When heavily doped AlAs (F-43m) with 3.12% substitution of As by Se ([Se] = 6.8×10²⁰ cm⁻³) (periodic dopants in the neutral charge state, lattice vectors of the r2SCAN-relaxed undoped host, spin-orbit effects omitted) is calculated with r2SCAN (remark: not checked against measurements), the Fermi level position with respect to the conduction band edge (EF − Ec) is 0.318 eV.
We ran LAK on r2SCAN geometries on anatase-phase TiO2 (space group I41/amd) with 3.12% of the O atoms replaced by Cl (1.8×10²¹ cm⁻³) (supercell with periodic neutral dopants, lattice constants from r2SCAN for the undoped host, m site, no spin-orbit) (remark: not checked against measurements) and found that its penetration of the Fermi level into the conduction band of the impurity-free host with as many electrons in a uniform positive background is 0.438 eV.
When S-doped 3C-SiC (F-43m) with 3.12% of the C sites substituted (1.5×10²¹ cm⁻³) (periodic dopants in the neutral charge state, lattice vectors of the r2SCAN-relaxed undoped host, spin-orbit effects omitted) is calculated with LAK on r2SCAN geometries (remark: not checked against measurements; the Fermi level is uncertain), the Fermi level position with respect to the conduction band edge (EF − Ec) is 0.740 eV.
We ran HSE06 on r2SCAN geometries on InGaZnO4 (R3m) with P on 11.1% of the Zn sites (1.4×10²¹ cm⁻³) (crystal with Ga and Zn in separate layers, periodic array of neutral dopants, at the undoped r2SCAN lattice, site symmetry m, no spin-orbit coupling) (remark: not checked against measurements; the host is distorted throughout the cell; another form is close in energy, and other methods may prefer it) and found that its Fermi level position with respect to the conduction band edge (EF − Ec) is 1.102 eV.
When R3m-phase InGaZnO4 doped on the Zn site at Sb/(Sb + Zn) = 11.1 at.% (1.4×10²¹ Sb atoms/cm³) (non-SOC calculation, crystal with distinct Ga and Zn layers, ordered array of charge-neutral dopants, local symmetry Cs, undoped lattice constants from r2SCAN) is calculated with TASK on r2SCAN geometries (remark: not checked against measurements; another form is close in energy, and other methods may prefer it), the Fermi level position with respect to the conduction band edge (EF − Ec) is 0.915 eV.
When anatase TiO2 (I41/amd) with Ta on 3.12% of the Ti sites (9.1×10²⁰ cm⁻³) (periodic array of neutral dopants, at the undoped r2SCAN lattice, no spin-orbit coupling) is calculated with TASK on r2SCAN geometries (remark: not checked against measurements), the penetration of the Fermi level into the rigid conduction band of the undoped host filled with as many electrons is 0.302 eV and the Fermi-level DOS of the undoped crystal in the rigid-band approximation (RBA) at the same electron density n is 5.5e+21 per eV per cm³.
When crystalline GaP (F-43m) containing 6.25 Se_P impurities per hundred P sites (1.5×10²¹ cm⁻³) (periodic dopants in the neutral charge state, lattice vectors of the r2SCAN-relaxed undoped host, spin-orbit effects omitted) is calculated with LAK on r2SCAN geometries (remark: not checked against measurements; the sampled k-points may miss some valleys), the Fermi level position with respect to the conduction band edge (EF − Ec) is 0.319 eV.
We ran HSE06 on r2SCAN geometries on AlP (F-43m) with Sn on 1.56% of the Al sites (3.8×10²⁰ cm⁻³) (periodic array of neutral dopants, at the undoped r2SCAN lattice, no spin-orbit coupling) (remark: not checked against measurements) and found that its penetration of the Fermi level into the conduction band of the impurity-free host with as many electrons in a uniform positive background is 0.245 eV.
We ran TASK on r2SCAN geometries on cubic ZnS (F-43m) doped with Al on 6.25% of the Zn sites (1.6×10²¹ cm⁻³) (periodic dopants in the neutral charge state, lattice vectors of the r2SCAN-relaxed undoped host, spin-orbit effects omitted) (remark: not checked against measurements; the Fermi level is uncertain; the sampled k-points may miss some valleys) and found that its Fermi level position with respect to the conduction band edge (EF − Ec) is 0.963 eV.
When the P6₃mc phase of ZnO with 1.39% of its zinc atoms replaced by phosphorus (5.9×10²⁰ cm⁻³) (neutral dopants in a periodic supercell, lattice constants fixed at the undoped r2SCAN values, 3m site symmetry, without SOC) is calculated with r2SCAN (remark: not checked against measurements; the Fermi level is uncertain), the Fermi level position with respect to the conduction band edge (EF − Ec) is 1.469 eV.
When anatase TiO2 (I41/amd) with Ta on 6.25% of the Ti sites (1.8×10²¹ cm⁻³) (periodic array of neutral dopants, at the undoped r2SCAN lattice, no spin-orbit coupling) is calculated with HSE06 on r2SCAN geometries (remark: not checked against measurements), the penetration of the Fermi level into the rigid conduction band of the undoped host filled with as many electrons is 0.495 eV and the Fermi-level DOS of the undoped crystal in the rigid-band approximation (RBA) at the same electron density n is 7.6e+21 per eV per cm³.
When MgZnO2 (Pmc21) with 6.25% of the Zn sites occupied by Ce (1.3×10²¹ cm⁻³) (ordered-alloy model without spin-orbit coupling, periodic arrangement of neutral dopant atoms, undoped bulk r2SCAN cell dimensions) is calculated with HSE06 on r2SCAN geometries (remark: not checked against measurements), the penetration of the Fermi level into the conduction band of the impurity-free host with as many electrons in a uniform positive background is 1.144 eV.
When Zn2SnO4 (P4122) with 6.25% Al substitution for Zn (1.5×10²¹ cm⁻³) (neutral impurity under periodic boundary conditions, site surrounded by 6 O, site-symmetry group 2, cell held at the undoped r2SCAN lattice, without spin-orbit coupling) is calculated with LAK on r2SCAN geometries (remark: not checked against measurements), the Fermi level position with respect to the conduction band edge (EF − Ec) is 1.342 eV.
When crystalline BAs (F-43m) containing 6.25 Si_B impurities per hundred B sites (2.3×10²¹ cm⁻³) (periodic dopants in the neutral charge state, lattice vectors of the r2SCAN-relaxed undoped host, spin-orbit effects omitted) is calculated with r2SCAN (remark: not checked against measurements; the Fermi level is uncertain), the Fermi level position with respect to the conduction band edge (EF − Ec) is 0.443 eV.
When Mo-substituted In2O3 (Ia-3, 1.56% of In atoms replaced, dopant density 4.8×10²⁰ cm⁻³) (neutral impurity under periodic boundary conditions, site surrounded by 6 O, site-symmetry group -3, cell held at the undoped r2SCAN lattice, without spin-orbit coupling) is calculated with TASK on r2SCAN geometries (remark: not checked against measurements; another form is close in energy, and other methods may prefer it; dopant states pin the Fermi level, so the carrier count is an estimate), the Fermi level position with respect to the conduction band edge (EF − Ec) is 0.167 eV.
When Zn2SnO4 (P4122) with substitutional Cl_O on 1.56% of O sites, 7.7×10²⁰ /cm³ (periodic array of neutral dopants, site beside 3 Zn and 1 Sn, at the undoped r2SCAN lattice, no spin-orbit coupling) is calculated with TASK on r2SCAN geometries (remark: not checked against measurements), the penetration of the Fermi level into the conduction band of the impurity-free host with as many electrons in a uniform positive background is 0.893 eV.